Sc4GaSe2S (space group P2/m) by DFT (r2SCAN) → selenium 4p occupation number per atom 4.8, occupied Se 4p band centre relative to E_F -4.75 eV, sulfur 3p occupation number per atom 4.8, occupied S 3p band centre relative to E_F -5.27 eV
orthorhombic GaNaCs₂P₂ (space group Ibam) by r2SCAN+rVV10 → cesium 5p occupation number per atom 5.9, mean energy of the filled cesium 5p states measured from the valence band edge -9.51 eV, gallium 4s occupation number per atom 1.0, mean energy of the filled gallium 4s states measured from the valence band edge -6.35 eV, gallium 4p occupation number per atom 1.9, phosphorus 3p occupation number per atom 4.3
rhombohedral TiSbS₂ (space group R3̄m) by DFT (r2SCAN) → sulfur 3p occupation number per atom 4.6, occupied S 3p band centre relative to E_F -4.11 eV
monoclinic AgTe (space group C2/m) by r2SCAN+rVV10 → silver 4d occupation number per atom 9.8, occupied Ag 4d band centre relative to E_F -4.70 eV, tellurium 5s occupation number per atom 1.9, occupied Te 5s band centre relative to E_F -11.72 eV, tellurium 5p occupation number per atom 4.4, occupied Te 5p band centre relative to E_F -3.33 eV
monoclinic Sn₅GaTe₆ (space group C2/m) by r2SCAN+rVV10 → tellurium 5s occupation number per atom 1.8, occupied Te 5s band centre relative to E_F -11.37 eV, tellurium 5p occupation number per atom 4.3, occupied Te 5p band centre relative to E_F -2.92 eV
monoclinic nickel antimony sulfide (space group P2₁/c) by DFT (r2SCAN) → nickel 3d occupation number per atom 8.8, occupied Ni 3d band centre relative to E_F -2.54 eV, antimony 5s occupation number per atom 1.8, occupied Sb 5s band centre relative to E_F -9.64 eV, antimony 5p occupation number per atom 3.1, occupied Sb 5p band centre relative to E_F -4.08 eV
orthorhombic Ga₄Au₂Y (space group Pnma) by DFT (r2SCAN) → gallium 4p occupation number per atom 2.2, occupied Ga 4p band centre relative to E_F -3.84 eV
tetragonal In₃Pt₁₂Hf (space group P4/mmm) by DFT (r2SCAN) → indium 5p occupation number per atom 2.1, occupied In 5p band centre relative to E_F -4.70 eV
tetragonal Zn₃Pd₄MgLa₂ (space group P4̄m2) by DFT (r2SCAN) → zinc 3d occupation number per atom 10, occupied Zn 3d band centre relative to E_F -7.35 eV
orthorhombic La₃CaGe₂ (space group Pmc2₁) by DFT (r2SCAN) → germanium 4p occupation number per atom 3.2, occupied Ge 4p band centre relative to E_F -1.80 eV
monoclinic AlN₂H₆I₃ (space group C2/m) by r2SCAN+rVV10 → iodine 5p occupation number per atom 5.4, mean energy of the filled iodine 5p states measured from the valence band edge -1.47 eV
tetragonal GaZn₃Cu₄Sr₂ (space group P4̄m2) by DFT (r2SCAN) → gallium 4p occupation number per atom 3.1, occupied Ga 4p band centre relative to E_F -2.41 eV